[r2SCAN+U] FeRhO3 in P63/mmc: G = 88 GPa, modulus of elasticity = 233 GPa
[r2SCAN meta-GGA] NaYFe2C4 in Amm2: G = 60 GPa, modulus of elasticity = 146 GPa
[r2SCAN+U+rVV10] (H3O)Fe2O(AsF6)3F2 in C2/m: G = 6 GPa, modulus of elasticity = 14 GPa
[r2SCAN meta-GGA] Be7Ni8Cr14Sn2O40 in Pm: G = 83 GPa, modulus of elasticity = 218 GPa
[r2SCAN meta-GGA] LN-type ZnSnO3: G = 84 GPa, modulus of elasticity = 221 GPa
[r2SCAN+rVV10] TaNi2Te2 in Pnma: G = 28 GPa, modulus of elasticity = 72 GPa
[r2SCAN+U] Mn3GaO6 in Ia-3: G = 87 GPa, modulus of elasticity = 226 GPa
[r2SCAN+U] Ho3CrO6 in R-3: G = 70 GPa, modulus of elasticity = 184 GPa
[r2SCAN meta-GGA] ScFe6Ga6 in Immm: G = 73 GPa, modulus of elasticity = 185 GPa
[r2SCAN meta-GGA] Hf8C2N3 in C2/m: G = 111 GPa, modulus of elasticity = 282 GPa
[r2SCAN meta-GGA] ZrB4 in P4/mbm: G = 113 GPa, modulus of elasticity = 287 GPa
[r2SCAN meta-GGA] CdF2 in P42/mnm: G = 17 GPa, modulus of elasticity = 47 GPa; vs lab value: CdF2 (Fm-3m): shear modulus 33 GPa
[r2SCAN meta-GGA] SnGe7 in P-43m: G = 48 GPa, modulus of elasticity = 115 GPa
[r2SCAN meta-GGA] ScMnSi in P-62m: G = 74 GPa, modulus of elasticity = 176 GPa
[r2SCAN meta-GGA] Co2Be in I4/mmm: G = 106 GPa, modulus of elasticity = 269 GPa
[r2SCAN meta-GGA] Ga2V3S6 in P-3m1: G = 21 GPa, modulus of elasticity = 53 GPa
[r2SCAN meta-GGA] YMn2Ge2 in I4/mmm: G = 51 GPa, modulus of elasticity = 128 GPa
[r2SCAN meta-GGA] LiLaGe in F-43m, without spin polarization: G = 27.1 GPa, modulus of elasticity = 69.8 GPa
[r2SCAN meta-GGA] MoMn4C2 in C2/c: G = 75 GPa, modulus of elasticity = 192 GPa
[r2SCAN meta-GGA] Sr2RhO5 in Pna21: G = 48 GPa, modulus of elasticity = 124 GPa
[r2SCAN meta-GGA] CoPd7Se8 in P-4: G = 25 GPa, modulus of elasticity = 69 GPa
[r2SCAN meta-GGA] Mn3Ni14Be8Si3 in P4/nmm: G = 86 GPa, modulus of elasticity = 225 GPa
[r2SCAN+rVV10] Zr2P4O11F6 in C2/m: G = 21 GPa, modulus of elasticity = 50 GPa
[r2SCAN meta-GGA] W2Mo2Fe3 in P6/mmm: G = 84 GPa, modulus of elasticity = 226 GPa
[r2SCAN+rVV10] Na7AgPd4Te7Se in Cm: G = 12 GPa
[r2SCAN meta-GGA] Cu6WO6F6 in R-3: G = 27 GPa, modulus of elasticity = 73 GPa
[r2SCAN meta-GGA] Ti2Fe2Co2SnGe in P4mm: G = 99 GPa, modulus of elasticity = 247 GPa
[r2SCAN+rVV10] Sr6Pb2NF in P4/mmm: G = 34 GPa, modulus of elasticity = 80 GPa
[r2SCAN meta-GGA] CaCuO2 in P4/mmm: G = 75 GPa, modulus of elasticity = 190 GPa
[r2SCAN meta-GGA] LaRhAl4Si2 in P4/mmm: G = 57 GPa, modulus of elasticity = 144 GPa
[DFT (PBEsol)] Mg2NiRh5Si2 in P4/mbm: G = 58 GPa, modulus of elasticity = 157 GPa
[r2SCAN meta-GGA] YCuZn4 in P-6m2: G = 55 GPa, modulus of elasticity = 139 GPa